Q: What does SCAN+rVV10 give for Cr$_{3}$Se$_{5}$Tl (space group P-1, #2)?
A: The density of states within about 0.4 eV of the Fermi energy is 0.050 states/eV per atom, the spin polarization near the Fermi level is 87.94 % and the largest atomic spin magnetic moment is 3.065 μB.

Q: What does r2SCAN meta-GGA give for CoLa$_{2}$Ru$_{3}$ (space group R-3m, #166)?
A: The density of states within about 0.4 eV of the Fermi energy is 0.945 states/eV per atom, the spin polarization near the Fermi level is -19.06 % and the largest atomic spin magnetic moment is 1.685 μB.

Task: estimate the HSE06 hybrid DFT result for $\mathrm{Cd_{In}}$ in Ag$_{7}$Au$_{3}$In$_{2}$ (space group P2/m, #10) (1 in every 4 substituted).
Answer: density of states within about 0.4 eV of the Fermi energy 0.275 states/eV per atom

Task: estimate the r2SCAN meta-GGA result for $\mathrm{Ga_{Au}}$ in AuC$_{3}$V$_{4}$ (space group P6$_{3}$/mmc, #194) (dopant: Ga, 25%).
Answer: density of states within about 0.4 eV of the Fermi energy 0.518 states/eV per atom

Q: What does r2SCAN+D3(BJ)-ATM give for $\mathrm{Al_{Zn}}$ in GeYZn (space group P6$_{3}$/mmc, #194) (1 in every 12 substituted)?
A: The density of states within about 0.4 eV of the Fermi energy is 0.238 states/eV per atom.

Task: estimate the DFT (PBEsol) result for CuO$_{2}$Sr (space group Cmmm, #65).
Answer: density of states within about 0.4 eV of the Fermi energy 0.210 states/eV per atom, G$_{H}$ 71.01 GPa, Young's modulus (Voigt–Reuss–Hill average) 178.6 GPa, ν (Hill average) 0.258, v$_{L}$ (polycrystal) 6.081 km s⁻¹ and shear sound speed (polycrystalline) 3.474 km s⁻¹

Q: What does TM give for D022 TaPd3 (space group I4/mmm)?
A: The density of states within about 0.4 eV of the Fermi energy is 0.395 states/eV per atom.

Q: What does HSE06 hybrid DFT give for neutral $\mathrm{Y_{i}}$ in Ge$_{3}$PS$_{4}$Y$_{8}$ (space group R-3m, #166) (simulation box of 32 atoms)?
A: The density of states within about 0.4 eV of the Fermi energy is 0.198 states/eV per atom.

Task: estimate the r2SCAN meta-GGA result for $\mathrm{Zn_{Au}}$ in AuGa$_{2}$Pd$_{2}$ (space group P4/mbm, #127) (1 in every 6 substituted) (remark: doubtful).
Answer: density of states within about 0.4 eV of the Fermi energy 0.252 states/eV per atom

Q: What does HISS give for neutral $\mathrm{Zr_{i}}$ in AuZnZr$_{2}$ (space group I4/mmm, #139) (simulation box of 32 atoms)?
A: The density of states within about 0.4 eV of the Fermi energy is 0.625 states/eV per atom.

Q: What does TASK give for $\mathrm{Pb_{Mg}}$ in BaGe$_{2}$Mg$_{2}$ (space group I4/mmm, #139) (1 in every 10 substituted)?
A: The density of states within about 0.4 eV of the Fermi energy is 0.266 states/eV per atom.

Task: estimate the mBEEF result for $\mathrm{Si_{Al}}$ in cubic AlPt$_{3}$ (1 in every 8 substituted).
Answer: density of states within about 0.4 eV of the Fermi energy 0.517 states/eV per atom

Task: estimate the r2SCAN+SOC result for $\mathrm{Cl_{B}}$ in Cr$_{2}$B (dichromium boride) (space group I4/mcm, #140) (1 in every 8 substituted).
Answer: density of states within about 0.4 eV of the Fermi energy 0.790 states/eV per atom

Task: estimate the HSE06 hybrid DFT result for a neutral Sc-on-Hf antisite in ScHfZr2 (space group P4/mmm) (32-atom cell).
Answer: density of states within about 0.4 eV of the Fermi energy 1.050 states/eV per atom

Q: What does rVV10 give for Ir substituting for Co (14-fold site) in Fe6Co3Pt2Ni (space group P4mm) (16.7% Ir)?
A: The density of states within about 0.4 eV of the Fermi energy is 1.061 states/eV per atom, the spin polarization near the Fermi level is -36.56 %, the cell spin magnetic moment is 42.36 μB and the largest atomic spin magnetic moment is 2.777 μB.

Q: What does r2SCAN meta-GGA give for neutral $\mathrm{Ti_{Si}}$ (3-fold site) in CoScSi$_{2}$Ti (space group C2/m, #12) (simulation box of 30 atoms)?
A: The density of states within about 0.4 eV of the Fermi energy is 0.644 states/eV per atom.

Task: estimate the DFT-LDA result for Al$_{3}$Mn$_{2}$Si$_{2}$ (space group Cm, #8).
Answer: density of states within about 0.4 eV of the Fermi energy 0.565 states/eV per atom and largest atomic spin magnetic moment 0.000 μB

Q: What does OFR2 give for Sc5SiSe4S (space group C2/m)?
A: The density of states within about 0.4 eV of the Fermi energy is 0.250 states/eV per atom.

Q: What does DFT (PBEsol) give for a neutral Mn vacancy in MnCo2Ge (space group P4/mmm) (32-atom cell)?
A: The density of states within about 0.4 eV of the Fermi energy is 0.628 states/eV per atom, the spin polarization near the Fermi level is 39.84 %, the cell spin magnetic moment is 33.04 μB and the largest atomic spin magnetic moment is 2.903 μB.

Task: estimate the DFT-LDA result for neutral $\mathrm{V_{P}}$ in Fe$_{3}$Mg$_{2}$P (space group R-3m, #166) (simulation box of 24 atoms) (remark: not the ground state).
Answer: density of states within about 0.4 eV of the Fermi energy 0.989 states/eV per atom, spin polarization near the Fermi level -39.08 %, cell spin magnetic moment 20.85 μB and largest atomic spin magnetic moment 1.989 μB

Q: What does HSE06 hybrid DFT give for $\mathrm{Li_{Zn}}$ (site 2 of 3) in Al$_{3}$InSr$_{2}$Zn$_{4}$ (space group C222, #21) (1 in every 12 substituted)?
A: The density of states within about 0.4 eV of the Fermi energy is 0.346 states/eV per atom.

Task: estimate the DFT (PBEsol) result for neutral $\mathrm{Mn_{Hf}}$ (14-fold site) in As$_{2}$Hf$_{6}$Mn (space group P31m, #157) (simulation box of 27 atoms).
Answer: density of states within about 0.4 eV of the Fermi energy 0.813 states/eV per atom, spin polarization near the Fermi level 0.39 %, cell spin magnetic moment 1.239 μB and largest atomic spin magnetic moment 1.703 μB

Task: estimate the HSE06+D3(BJ) result for AsP (space group P3m1).
Answer: density of states within about 0.4 eV of the Fermi energy 0.087 states/eV per atom

Q: What does r2SCAN+SOC give for neutral $\mathrm{La_{i}}$ in La$_{2}$Ni$_{4}$P$_{3}$ (space group I-4m2, #119) (simulation box of 36 atoms)?
A: The density of states within about 0.4 eV of the Fermi energy is 0.359 states/eV per atom.

Q: What does HSE06 hybrid DFT give for $\mathrm{La_{Ca}}$ in Ca$_{2}$CuO$_{3}$ (dicalcium cuprate) (space group Immm, #71) (1 in every 10 substituted) (remark: doubtful: the run may have ended in a false, metastable or unconverged electronic or spin state)?
A: The density of states within about 0.4 eV of the Fermi energy is 0.122 states/eV per atom.

Q: What does N12 give for HfTa2Co4Ge2Si2 (space group Immm)?
A: The density of states within about 0.4 eV of the Fermi energy is 0.571 states/eV per atom.

Task: estimate the v2-sregTM result for $\mathrm{Cl_{S}}$ (site 4 of 4) in Pt$_{5}$S$_{4}$Se$_{3}$Te$_{3}$ (space group P1, #1) (1 in every 8 substituted).
Answer: density of states within about 0.4 eV of the Fermi energy 0.286 states/eV per atom

Task: estimate the DFT (PBEsol) result for $\mathrm{Pt_{Pd}}$ (4-fold site) in Ge$_{4}$Pd$_{3}$RhY$_{2}$ (space group C222, #21) (1 in every 9 substituted) (remark: doubtful: it relaxed to a cell whose proportions differ from the given one's by over 8%).
Answer: density of states within about 0.4 eV of the Fermi energy 0.473 states/eV per atom

Q: What does r2SCAN meta-GGA give for neutral $\mathrm{V_{Ti}}$ in Mo$_{3}$Ti (space group Cmmm, #65) (simulation box of 36 atoms)?
A: The density of states within about 0.4 eV of the Fermi energy is 0.788 states/eV per atom.

Q: What does HISS give for Mo$_{2}$Si$_{4}$TaTi (space group Pmm2, #25)?
A: The density of states within about 0.4 eV of the Fermi energy is 0.332 states/eV per atom.

Task: estimate the r2SCAN meta-GGA result for neutral $\mathrm{B_{i}}$ in Ca$_{2}$PdZn$_{7}$ (space group P-4m2, #115) (simulation box of 30 atoms).
Answer: density of states within about 0.4 eV of the Fermi energy 0.396 states/eV per atom

Task: estimate the DFT (PBEsol) result for $\mathrm{Bi_{Au}}$ in B11 AuTi (space group P4/nmm, #129) (dopant: Bi, 12.5%).
Answer: density of states within about 0.4 eV of the Fermi energy 0.713 states/eV per atom